compound & space group & case & theory & remark & result \\
\hline
gas-phase reaction GaF3 + N2H4 → Ga(NH2NH)F2 + HF & - & - & collision-limit rate theory on r²SCAN-D4//ωB97X-D3(BJ) & the same calculation in ωB97M-V missed its lab check on rates; no saddle was found, and the real rate may be far lower; the pair may be trapped as a complex & log10 of an upper bound on the rate constant in cm³ molecule⁻¹ s⁻¹ (100 °C, high-pressure limit) -13.9; log10 of an upper bound on the rate constant in cm³ molecule⁻¹ s⁻¹ (200 °C, high-pressure limit) -12.9; log10 of an upper bound on the rate constant in cm³ molecule⁻¹ s⁻¹ (300 °C, high-pressure limit) -12.3; log10 of an upper bound on the rate constant in cm³ molecule⁻¹ s⁻¹ (400 °C, high-pressure limit) -11.8 \\
the gas-phase dissociative ionization e⁻ + PtMe → Pt⁺ + CH3 + 2 e⁻ & - & - & PBE0-D3(BJ)//ωB97X-D3(BJ) & not checked against measurements & thermochemical threshold energy at 0 K 11.95 eV \\
bare Ru(0001) slab & - & H2O adsorbed on a full inhibitor layer of aniline (bound by aniline → C6H6N* + ½ H2; 1.9 per nm²), 1.57 nm² cell & transition-state theory on optB88-vdW//r²SCAN+rVV10 & r2SCAN+rVV10 missed its lab check on layers' densities and losses & Arrhenius activation energy of molecular desorption (250 °C) 0.74 eV; log10 of the rate constant of molecular desorption in s⁻¹ (150 °C) 7.9; log10 of the rate constant of molecular desorption in s⁻¹ (250 °C) 9.6; log10 of the rate constant of molecular desorption in s⁻¹ (350 °C) 10.8; log10 of the rate constant of molecular desorption in s⁻¹ (450 °C) 11.6 \\
amorphous InGaZnO4 generated with a cooling rate of 3 K/ps & - & O atom (of a hydroxyl; neighbours In at 2.12 Å (which has 6 O), In at 2.14 Å (6 O); H at 0.980 Å; 0.98 Å from the defect) at interstitial H (charge +1; as a hydroxyl; nearest metals Ga at 2.5 Å, Ga at 2.5 Å, In at 2.7 Å, In at 2.7 Å and In at 3.0 Å) & r²SCAN with half a core hole & such values missed their lab check; a learned potential made the glass & shift of the onset of the O K-edge absorption (relative to the same atom without the defect) 2.44 eV; shift of the centroid of the O K-edge absorption (relative to the same atom without the defect) 1.90 eV \\
gas-phase electron-impact dissociative ionization CHF3 + e⁻ → H⁺ + CF3 + 2e⁻ & - & - & B2GP-PLYP-D3(BJ)//ωB97X-D3(BJ) & this method's mean absolute error is over its lab check's limit & thermochemical threshold energy at 0 K 18.00 eV \\
H2F3⁻-mediated Si–N bond breaking in the Si(NH2)3-N(SiH3)2 cluster model of silicon nitride in water & - & 3 further explicit waters, etchant at 1 mol/L, associative path & PBE0-D3(BJ)/SMD//B3LYP-D4 & this method missed its lab check; probably overstates the barrier, as another protonated group would leave first; ωB97M-V's Si-N barriers are far below those from measured etch rates & Gibbs energy barrier at 25 °C (largest rise from the reactants or any minimum reached first, even off the path) 78.4 kJ/mol; log10 of the Eyring rate per bond in s⁻¹ (25 °C, 1 mol/L of etchant) -0.9 \\
gaseous NiF(acac) & - & name: (acetylacetonato)fluoronickel & ωB97M-V without VV10//ωB97X-D3(BJ) & not checked against measurements & mean static electronic polarizability 14.0 Å³ \\
(307)/[010] STGB in C11b WSi2 & - & - & PBEsol with spin–orbit coupling + Landauer transport & the same calculation in r2SCAN missed its lab check on pure metals' clean boundaries; sensitive to the cell, as the crystal has few channels & specific resistance 7.52 fΩ m²; mean electron reflection probability 55.3 %; Landauer conductance per area 0.07349 ×10¹⁵ S/m² \\
ordered Hf0.5Zr0.5O2 & Cmmm & B(Hf) defect & r²SCAN with HSE06 band edges & the host's gap may be too narrow; the carriers probably lie mostly on the host's atoms; this method missed its lab check & transition level above valence band (+3/+2) 0.86 eV; transition level below conduction band (+3/+2) 4.44 eV \\
Si adatom on the Nb/Si-terminated C40-NbSi2(11-20) surface & - & ideal cut, lowest-energy termination & r²SCAN + transition-state theory with r²SCAN vibrations & this method missed its lab check on pure metals' adatoms; this ideal face wouldn't be stable in equilibrium & log10 of the defect's own diffusion coefficient in cm²/s at 300 °C (along [001]) -14.3 \\
AlCl3 on α-quartz SiO2(0001) with 9.7 geminal silanols per nm² & - & coverage 0.70 per nm², intact & HSE06-D3//r²SCAN+rVV10 & the same calculation in r2SCAN+rVV10 missed its lab check & adsorption energy (against half a free Al2Cl6 molecule) -0.97 eV \\
rocksalt TiC & - & Ga(Ti) defect & RPBE & not checked against measurements & relaxation volume 1.8 Å³; slope of the formation energy with tensile biaxial strain in the (001) plane -39 meV/%; slope of the formation energy with tensile strain under uniaxial stress along [100] -16 meV/% \\